Calculated properties

compound	space group	system	theory	remark	result
SiO2 on Si(110)	-	O atom (bonded to 2 Si at 1.64 to 1.67 Å with an angle of 141°; 2.6 Å from the defect's centre; 0.4 Å into the Si from the interface) at a Si vacancy (charge -1; spin moment 1 μB; 2.9 Å into the Si from the interface) in a stack	PBEsol ΔSCF on HSE06 geometries	atoms' shifts narrowly missed their lab check; one small model of the interface; the mean of any spin-split line	core-level O 1s binding-energy shift (relative to the same atom without the defect) -0.23 eV
amorphous In-Zn oxide (In:Zn = 1:1)	-	O atom (neighbours Zn at 1.97 Å (which has 4 O), In at 2.11 Å (5 O), In at 2.18 Å (6 O), In at 2.61 Å (4 O); 2.88 Å from the defect) at an O vacancy with one H 2.0 Å away (charge -1; as H on metal; the missing O was bonded to 1 In and 3 Zn; the metals nearest to the vacant site are In at 1.6 Å, Zn at 1.9 Å, Zn at 2.1 Å, Zn at 2.6 Å and Zn at 3.3 Å)	LAK ΔSCF on r2SCAN geometries	not checked against measurements; a learned potential made the glass; it may ionize in a larger cell; metals trap two of the electrons, and in HSE06 such forms are almost never as stable as charge +1; without the cell's charged background, about 0.2 eV higher per unit of positive charge	core-level O 1s binding-energy shift (relative to its element's mean in the defect-free film) -0.21 eV
cubic Y₂O₃	-	Si_Y-Ge_Y complex, charge +2, on the Y site with 6 O at 2.25 to 2.33 Å, atom: O with 1 Ge at 1.78 Å and 2 Y at 2.36 to 2.39 Å, 1.8 Å from the defect	r2SCAN ΔSCF	such values missed their lab check	core-level O 1s binding-energy shift (relative to the perfect crystal) 1.09 eV; initial-state part of the O 1s shift (relative to the perfect crystal) 1.03 eV; final-state (screening) part of the O 1s shift (relative to the perfect crystal) 0.06 eV
amorphous Al2O3 on amorphous InGaZn4O7	-	O atom (bonded to 2 Al at 1.79 to 1.81 Å and 1 Zn at 1.92 Å; bonded to the added Zn; 5.2 Å into the amorphous Al2O3 from the interface) at Zn on Al's site (charge -1; 5.2 Å into the amorphous Al2O3 from the interface) in a stack	PBEsol ΔSCF on HSE06 geometries	atoms' shifts narrowly missed their lab check; one small model of the interface	core-level O 1s binding-energy shift (relative to the same atom without the defect) -1.04 eV; initial-state part of the O 1s shift (relative to the same atom without the defect) -0.86 eV; final-state (screening) part of the O 1s shift (relative to the same atom without the defect) -0.18 eV
Al₂O₃ on SiO₂ (both amorphous)	-	O atom (bonded to 3 Al at 1.78 to 1.84 Å; 2.5 Å from the defect's centre; 5.3 Å into the amorphous Al2O3 from the interface) at an O vacancy (charge 0; 5.2 Å into the amorphous Al2O3 from the interface) in a stack	HSE06 ΔSCF	atoms' shifts narrowly missed their lab check; one small model of the interface	core-level O 1s binding-energy shift (relative to the mean line inside the amorphous Al2O3 without the defect) -0.18 eV
amorphous In-Ga oxide (In:Ga = 2:1)	-	O atom (neighbours Ga at 2.01 Å (which has 5 O), In at 2.14 Å (5 O), In at 2.15 Å (6 O), In at 2.37 Å (6 O)), defect-free, quenched sample 4	LAK ΔSCF on r2SCAN geometries	not checked against measurements; a learned potential made the glass	core-level O 1s binding-energy shift (relative to its element's mean in the defect-free film) -0.13 eV
a-GaZnO (Ga:Zn = 5:1)	-	O atom (neighbours Ga at 1.83 Å (which has 4 O), Zn at 1.91 Å (4 O), Ga at 1.91 Å (5 O)), quenched structure 3, no defects	LAK ΔSCF on r2SCAN geometries	not checked against measurements; a learned potential made the glass	core-level O 1s binding-energy shift (relative to its element's mean in the defect-free film) -0.30 eV
Hf₀.₅Zr₀.₅O₂ on SiO₂/Si(001)	-	O atom (bonded to 2 Si at 1.67 Å with an angle of 164°; 2.7 Å from the defect's centre; 2.8 Å into the amorphous SiO2 from the Si/SiO2 interface at the channel's lower face) at interstitial H (charge +1; 2.8 Å into the amorphous SiO2 from the SiO2/Hf0.5Zr0.5O2 interface nearest the channel's lower face) in a stack	HSE06 ΔSCF	atoms' shifts narrowly missed their lab check; one small model of the interface	core-level O 1s binding-energy shift (relative to the mean line inside the amorphous SiO2 on the channel's upper face without the defect) 0.90 eV
a-InGaZnO (In:Ga:Zn = 10:1:1)	-	O atom (neighbours In at 2.09 Å (which has 5 O), In at 2.18 Å (5 O), In at 2.25 Å (5 O), In at 2.35 Å (5 O); 2.8 Å from the defect) at interstitial H (charge -1; as H on metal; nearest metals In at 1.9 Å, In at 2.2 Å, Ga at 2.9 Å, Zn at 2.9 Å and In at 3.1 Å)	HSE06 ΔSCF on r2SCAN geometries	not checked against measurements; a learned potential made the glass; usually not the lowest form at this charge; without the cell's charged background, about 0.2 eV higher per unit of positive charge	core-level O 1s binding-energy shift (relative to its element's mean in the defect-free film) 0.09 eV
bare h-La₂O₃(0001)	-	surface O atom (bonded to 2 La, and to C of the adsorbate; 1.2 Å above the adsorbate-free surface's top heavy atom) beside reacted hexafluorobutadiene (split into 3 × F (on La) and C4F3 (on La and O)), surface coverage 0.83 nm⁻²	r2SCAN ΔSCF on r2SCAN+rVV10 geometries	its lab check passed, but had no case like this; the substrate's O line converged slowly; other products may be lower; a little less sure, as it converged slowly	core-level O 1s binding-energy shift (relative to the substrate's own line) 3.59 eV; final-state (screening) part of the O 1s shift (relative to the substrate's own line) 1.28 eV
amorphous In-Ga-Zn oxide (In:Ga:Zn = 2:1:1)	-	O atom (neighbours Zn at 1.90 Å (which has 3 O), In at 2.11 Å (6 O), In at 2.16 Å (3 O); 2.75 Å from the defect) at an O vacancy with one H 2.3 Å away (charge -1; as H on metal; the missing O was bonded to 1 In, 1 Ga and 1 Zn; the metals nearest to the vacant site are Ga at 1.6 Å, In at 1.8 Å, Zn at 2.6 Å, Zn at 2.9 Å and Ga at 3.4 Å)	r2SCAN ΔSCF	not checked against measurements; a learned potential made the glass; metals trap two of the electrons, and in HSE06 such forms are almost never as stable as charge +1; without the cell's charged background, about 0.2 eV higher per unit of positive charge	core-level O 1s binding-energy shift (relative to its element's mean in the defect-free film) -0.93 eV
fluorinated monoclinic HfO₂(-111) surface (18.3 F/nm²)	-	O atom (bonded to Mo) of intact adsorbed MoOCl4, surface coverage 0.76 nm⁻²	r2SCAN ΔSCF on r2SCAN+rVV10 geometries	not checked against measurements; the surface is metastable, as it has a lower form	core-level O 1s binding-energy shift (relative to O bonded to Mo in gaseous MoOCl4) -1.11 eV; initial-state part of the O 1s shift (relative to O bonded to Mo in gaseous MoOCl4) -0.22 eV; final-state (screening) part of the O 1s shift (relative to O bonded to Mo in gaseous MoOCl4) -0.89 eV
amorphous-phase Ga₂O₃	-	O atom (of a hydroxyl; neighbours Ga at 1.88 Å (which has 4 O), Ga at 1.94 Å (5 O); H at 0.976 Å; 0.98 Å from the defect) at interstitial H (charge +1; as a hydroxyl; nearest metals Ga at 2.5 Å, Ga at 2.5 Å, Ga at 2.8 Å, Ga at 2.9 Å and Ga at 3.2 Å)	LAK ΔSCF on r2SCAN geometries	a learned potential made the glass; includes a lasting rearrangement of the glass; without the cell's charged background, about 0.2 eV higher per unit of positive charge	core-level O 1s binding-energy shift (relative to its element's mean in the defect-free film) 1.82 eV
MgO	Fm-3m	Sc on Mg's site next to a vacancy of O, charge +1, atom: O with 1 Sc at 2.10 Å and 5 Mg at 2.13 to 2.14 Å, 2.1 Å from the defect	PBEsol ΔSCF on r2SCAN geometries	such values missed their lab check	core-level O 1s binding-energy shift (relative to the perfect crystal) 0.60 eV
a-InZnO (In:Zn = 2:1)	-	O atom (neighbours In at 2.08 Å (which has 5 O), In at 2.15 Å (6 O), In at 2.19 Å (6 O), In at 2.23 Å (6 O)), quenched structure 4, no defects	HSE06 ΔSCF on r2SCAN geometries	not checked against measurements; a learned potential made the glass	core-level O 1s binding-energy shift (relative to its element's mean in the defect-free film) 0.08 eV
HfO₂/Si(001)	-	O atom (bonded to 2 Si at 1.68 to 1.69 Å and 1 Hf at 2.72 Å; 4.3 Å from the defect's centre; 0.4 Å into the amorphous HfO2 from the interface) at a Si dangling bond (backed by three Si) with N in place of the Si (charge 0; 1.0 Å into the Si from the interface) in a stack	r2SCAN ΔSCF on HSE06 geometries	atoms' shifts narrowly missed their lab check; one small model of the interface	core-level O 1s binding-energy shift (relative to the same atom without the defect) 0.01 eV
HfO₂ on InGaZn₄O₇ (both amorphous)	-	O atom (bonded to 1 Al at 1.82 Å, 1 Ga at 1.89 Å and 1 In at 2.08 Å; bonded to the added Al; 3.3 Å into the amorphous InGaZn4O7 from the interface) at Al on Zn's site with added H (charge +2; 3.6 Å into the amorphous InGaZn4O7 from the interface) in a stack	PBEsol ΔSCF on HSE06 geometries	atoms' shifts narrowly missed their lab check; one small model of the interface	core-level O 1s binding-energy shift (relative to the mean line inside the amorphous InGaZn4O7 without the defect) 1.10 eV; initial-state part of the O 1s shift (relative to the mean line inside the amorphous InGaZn4O7 without the defect) 0.69 eV; final-state (screening) part of the O 1s shift (relative to the mean line inside the amorphous InGaZn4O7 without the defect) 0.41 eV
amorphous Al2O3 on bixbyite In2O3(001)	-	O atom (bonded to 3 Al at 1.82 to 1.97 Å; 3.2 Å from the defect's centre; 2.3 Å into the amorphous Al2O3 from the interface) at an O vacancy with added Cl (charge +1; 2.1 Å into the amorphous Al2O3 from the interface) in a stack	PBEsol ΔSCF on HSE06 geometries	atoms' shifts narrowly missed their lab check; one small model of the interface; includes a wider rearrangement of the stack; includes this model's interface dipole	core-level O 1s binding-energy shift (relative to the mean line inside the bixbyite In2O3 without the defect) 1.01 eV; initial-state part of the O 1s shift (relative to the mean line inside the bixbyite In2O3 without the defect) -0.12 eV; final-state (screening) part of the O 1s shift (relative to the mean line inside the bixbyite In2O3 without the defect) 1.13 eV
a-GaZnO (Ga:Zn = 1:1)	-	O atom (of a hydroxyl; neighbours Zn at 1.96 Å (which has 4 O), Ga at 2.11 Å (5 O), Zn at 2.27 Å (5 O); H at 0.974 Å; 0.97 Å from the defect) at interstitial H (charge -1; as a hydroxyl; nearest metals Zn at 2.4 Å, Zn at 2.5 Å, Ga at 2.6 Å, Ga at 2.8 Å and Zn at 3.0 Å)	LAK ΔSCF on r2SCAN geometries	a learned potential made the glass; metals trap two of the electrons; includes a lasting rearrangement of the glass; without the cell's charged background, about 0.2 eV higher per unit of positive charge	core-level O 1s binding-energy shift (relative to its element's mean in the defect-free film) 0.67 eV
amorphous SiO2 between Ru(0001) electrodes with 1.1 more O per nm²	-	O atom (bonded to 1 Si at 1.58 Å and 1 La at 2.25 Å with an angle of 110°; bonded to the added La; 3.5 Å into the amorphous SiO2 from the electrode's outer plane) at La on Si's site (2.8 Å into the amorphous SiO2 from the electrode's outer plane) in a stack	PBEsol ΔSCF on r2SCAN geometries	atoms' shifts narrowly missed their lab check; one small model of the interface	core-level O 1s binding-energy shift (relative to the same atom without the defect) -1.92 eV; initial-state part of the O 1s shift (relative to the same atom without the defect) -1.40 eV; final-state (screening) part of the O 1s shift (relative to the same atom without the defect) -0.52 eV
amorphous HfO₂ layer between (110)-oriented tungsten electrodes with an additional 6.2 oxygen atoms per square nanometre	-	O atom (bonded to 4 Hf at 2.08 to 2.50 Å; 2.6 Å from the defect's centre; 3.7 Å into the amorphous HfO2 from the electrode's outer plane) at interstitial O (1.4 Å outside the electrode's outer plane) in a stack	PBEsol ΔSCF on r2SCAN geometries	atoms' shifts narrowly missed their lab check; one small model of the interface; the stack has a lower, rebuilt form; the shift's zero is unsure by a few tenths of an eV	core-level O 1s binding-energy shift (relative to the mean line 3 to 5.5 Å from the metal in the amorphous HfO2 without the defect) 0.27 eV; initial-state part of the O 1s shift (relative to the mean line 3 to 5.5 Å from the metal in the amorphous HfO2 without the defect) 0.33 eV; final-state (screening) part of the O 1s shift (relative to the mean line 3 to 5.5 Å from the metal in the amorphous HfO2 without the defect) -0.06 eV
HfO₂ on InGa₃Zn₂O₈ (both amorphous)	-	O atom (bonded to 1 H at 0.97 Å, 1 Ga at 1.91 Å and 1 Zn at 1.92 Å; bonded to the added H; 1.5 Å into the amorphous InGa3Zn2O8 from the interface) at Al on Ga's site with added H (charge +1; 1.4 Å into the amorphous InGa3Zn2O8 from the interface) in a stack	PBEsol ΔSCF on HSE06 geometries	atoms' shifts narrowly missed their lab check; one small model of the interface	core-level O 1s binding-energy shift (relative to the mean line inside the amorphous InGa3Zn2O8 without the defect) 1.04 eV; initial-state part of the O 1s shift (relative to the mean line inside the amorphous InGa3Zn2O8 without the defect) 0.29 eV; final-state (screening) part of the O 1s shift (relative to the mean line inside the amorphous InGa3Zn2O8 without the defect) 0.75 eV
hydroxylated anatase TiO2(001), with 4.7 terminal OH per nm²	-	O atom (bonded to H and P; donating an H bond to O; O-P 1.53 Å) of intact adsorbed BuPO3H2, coverage 0.78 per nm²	PBEsol ΔSCF on r2SCAN+rVV10 geometries	not checked against measurements; the real surface's full reconstruction is left out	core-level O 1s binding-energy shift (relative to O bonded to H and P in gaseous BuPO3H2) -1.61 eV
(101) surface of α-cristobalite SiO₂ with a single-silanol density of 4.9 nm⁻²	-	O atom (in C7H9MgO3; bonded to C and O; one of 2 alike) of the adsorbed product of the step O-Mg(EtCp)* + O3 → O-Mg(EtCpO3)* (earlier: Mg(EtCp)2 binds at O-H and loses EtCp as EtCpH), surface coverage 0.61 nm⁻²	PBEsol ΔSCF on r2SCAN+rVV10 geometries	not checked against measurements; the product may have lower forms; less sure, as electrons probably drifted into a level that the hole pulls down	core-level O 1s binding-energy shift (relative to O bonded to O in gaseous O3) -3.70 eV